Calculated properties

compound  symmetry  functional  remark  formation energy [eV/atom]
Nb3Co2Ni2Si5  Pmm2  DFT (r2SCAN)  doubtful: it includes the strain energy of another functional's geometry  -0.4